Computed values

Within r²SCAN, a neutral P vacancy (site 3 of 7) in rhombohedral Al₃Ga₃InP₇ [R3m, no. 160] (cell size N_atoms = 42) is found to have a net spin magnetic moment per cell of 1 μB and a largest atomic spin magnetic moment of 0.091 μB. Within GGA-PBEsol, a neutral H interstitial in HgCoC4N4S4 [C2] (28-atom cell) (remark: doubtful: it relaxed to a cell whose proportions differ from the given one's by over 8%) is found to have a net spin magnetic moment per cell of 5 μB and a largest atomic spin magnetic moment of 2.224 μB. A neutral Y vacancy (4-fold site) in rhombohedral ordered Sr₀.₅Ca₀.₅Y₂S₄ [R3m, no. 160] (cell size N_atoms = 28) was studied in GGA-PBEsol (remark: doubtful: the cells may differ in a second way, such as a distortion that only some of them made, so their differences needn't come from the stated change), where its net spin magnetic moment per cell equals 0.975 μB and its largest atomic spin magnetic moment equals 0.302 μB. Neutral antisite Al on the Cr sublattice in rhombohedral AlCr₃Mn₂Se₈ [R3̄m, no. 166] (cell size N_atoms = 28) was studied in r²SCAN, where its net spin magnetic moment per cell equals 35 μB and its largest atomic spin magnetic moment equals 4.378 μB. Within r²SCAN+rVV10, P replacing O (site 1 of 3) in monoclinic V₂TiBaO₈ [C2/m, no. 12] (1/32 substitution) is found to have a net spin magnetic moment per cell of 1 μB and a largest atomic spin magnetic moment of 0.184 μB. Within r²SCAN+rVV10, Au replacing Si in orthorhombic zinc silicon nitride [Pna2₁, no. 33] (1/8 substitution) is found to have a net spin magnetic moment per cell of 3 μB and a largest atomic spin magnetic moment of 0.658 μB. Within HSE, Ba substituting for K in KGaH [C2/m] (1 in 24) is found to have a net spin magnetic moment per cell of 1 μB and a largest atomic spin magnetic moment of 0.028 μB. Within r²SCAN+D3(BJ), Fe replacing Te in h-gallium telluride (1/16 substitution) (remark: doubtful: the moment doesn't fit the electron count, so bands are partly filled on this k-mesh) is found to have a net spin magnetic moment per cell of 3.685 μB and a largest atomic spin magnetic moment of 3.341 μB. A neutral Mg vacancy in monoclinic BiMg₂Na₃O₆ [C2/m, no. 12] (cell size N_atoms = 36) was studied in r²SCAN, where its net spin magnetic moment per cell equals 2 μB and its largest atomic spin magnetic moment equals 0.299 μB. Within r²SCAN, a neutral N vacancy (site 2 of 3) in orthorhombic CuBaK₂N₆O₁₂ [Fmmm, no. 69] (cell size N_atoms = 44) is found to have a net spin magnetic moment per cell of 3 μB and a largest atomic spin magnetic moment of 0.552 μB. Mg replacing Sc in orthorhombic scandium oxyfluoride [Fddd, no. 70] (1/8 substitution) was studied in r²SCAN+D3(BJ), where its net spin magnetic moment per cell equals 1 μB and its largest atomic spin magnetic moment equals 0.198 μB. Within DFT-LDA, As substituting for Se (site 2 of 3) in Cs2P2MnSe6 [P21/c] (8.33% As) is found to have a net spin magnetic moment per cell of 9 μB and a largest atomic spin magnetic moment of 4.661 μB. Within r²SCAN, Rh replacing Zn in stannite-type CZTS (1/4 substitution) (remark: doubtful: the run may have ended in a false, metastable or unconverged electronic or spin state) is found to have a net spin magnetic moment per cell of 0.185 μB and a largest atomic spin magnetic moment of 0.112 μB. A neutral O vacancy (site 2 of 5) in triclinic FeZnPO₅ [P1̄, no. 2] (cell size N_atoms = 32) was studied in r²SCAN+rVV10, where its net spin magnetic moment per cell equals 0.000 μB and its largest atomic spin magnetic moment equals 3.930 μB. Within B1WC, a neutral Mg vacancy (site 2 of 2) in Mg2CdZnO4 [P4/mmm] (32-atom cell) (remark: doubtful) is found to have a net spin magnetic moment per cell of 0.500 μB and a largest atomic spin magnetic moment of 0.071 μB. Within r²SCAN, Ti replacing Ga in chalcopyrite copper gallium sulfide (x_Ti = 25%) is found to have a net spin magnetic moment per cell of 1 μB and a largest atomic spin magnetic moment of 0.803 μB. Within GGA-PBEsol, a neutral Al vacancy in cubic Al₄InCuO₈ [F4̄3m, no. 216] (cell size N_atoms = 28) is found to have a net spin magnetic moment per cell of 3 μB and a largest atomic spin magnetic moment of 0.686 μB. Within DFT-LDA, a neutral Sb vacancy (site 5 of 7) in triclinic Al₃Ga₃InSb₇ [P1, no. 1] (cell size N_atoms = 28) (remark: doubtful) is found to have a net spin magnetic moment per cell of 0.346 μB and a largest atomic spin magnetic moment of 0.027 μB. Al replacing Ni in cubic MoNiSrBaO₆ [F4̄3m, no. 216] (1/4 substitution) was studied in r²SCAN, where its net spin magnetic moment per cell equals 7 μB and its largest atomic spin magnetic moment equals 1.678 μB. O replacing F (site 2 of 2) in monoclinic MnAg₂F₆ [C2/m, no. 12] (x_O = 5.56%) was studied in GGA-PBEsol, where its net spin magnetic moment per cell equals 8 μB and its largest atomic spin magnetic moment equals 2.533 μB. Within r²SCAN+D3(BJ)-ATM, Se substituting for Cl (12-fold site) in Ba2SrCl6 [P-62m] (1 in 36) is found to have a net spin magnetic moment per cell of 1 μB and a largest atomic spin magnetic moment of 0.726 μB. Gd replacing Hf in cotunnite hafnium oxide (x_Gd = 25%) was studied in WC, where its net spin magnetic moment per cell equals 6 μB and its largest atomic spin magnetic moment equals 6.836 μB. Within GGA-PBEsol, Ni substituting for Ca in CaF2 [Fm-3m] (1 in 8) is found to have a net spin magnetic moment per cell of 2 μB and a largest atomic spin magnetic moment of 1.724 μB. Within r²SCAN+D3(BJ)-ATM, Cl replacing I (next to 3 Mg) in triclinic VMg₂I₆ [P1̄, no. 2] (1/24 substitution) is found to have a net spin magnetic moment per cell of 12 μB and a largest atomic spin magnetic moment of 2.791 μB.